Si (elemental silicon), Y at an interstitial site (Y_i), charge +1, spin 1, about C3v symmetry, nucleus: Si with 4 Si at 2.34 to 2.36 Å, 4.55 Å from the atom with the most spin, mean of 6 alike
functional: HSE
remark: the ground state is unsure
spin-up minus spin-down electron count in the atom's Voronoi cell: 0.011 electrons
l = 0 projected spin population in the atom's PAW sphere: 0.003 electrons
integrated d spin density inside the atomic PAW sphere: 0.001 electrons